Rh in place of one Ru atom 0.7 Å below the Ru(10-10) surface by rev-vdW-DF2 => vertical offset of Rh above the highest atoms of the clean substrate -0.64 angstrom, off-site displacement of Rh 0.04 angstrom, minimum Rh–Ru interatomic distance 2.63 angstrom, Bader charge of the rhodium atom -0.23 e, max. host atom displacement 0.03 angstrom